transition-state theory on r²SCAN+rVV10 run on bare Cu(111), reaction Hf(NMe2)4 → C8H23HfN4* + H* (by C-H scission; Hf(NMe2)4 = tetrakis(dimethylamido)hafnium) at a full inhibitor layer of benzotriazole (bound by benzotriazole → C6H4N3* + ½ H2; 4.7 per nm²), 1.48 nm² cell, gas at 10 Pa (remark: not checked against measurements; a surface atom is drawn up, over an unknown barrier; from a constrained structure, not a true saddle; the final products' energy is unknown; with estimated vibrations) finished: log₁₀ of the net reaction rate per surface site (s⁻¹) at 150 °C, side reactions ignored = -44.5, log₁₀ of the net reaction rate per surface site (s⁻¹) at 250 °C, side reactions ignored = -37.0, log₁₀ of the net reaction rate per surface site (s⁻¹) at 350 °C, side reactions ignored = -31.9
transition-state theory on ωB97M-V//r²SCAN+rVV10 run on amorphous Al2O3 surface with an OH density of 7.2 nm⁻², reaction O-H* + SiMe2Cl2 → O-SiMe2Cl* + HCl (SiMe2Cl2 = dichlorodimethylsilane), 1.11 nm² supercell, gas pressure 10 Pa (remark: r2SCAN+rVV10 missed its lab check on sticking probabilities; one patch of a glass that a learned potential made; the adsorbed product is no minimum; the slab has a lower form) finished: log₁₀ of the net reaction rate per surface site (s⁻¹) at 150 °C, side reactions ignored = 4.4, log₁₀ of the net reaction rate per surface site (s⁻¹) at 250 °C, side reactions ignored = 4.3, log₁₀ of the net reaction rate per surface site (s⁻¹) at 350 °C, side reactions ignored = 4.3, log₁₀ of the net reaction rate per surface site (s⁻¹) at 450 °C, side reactions ignored = 4.2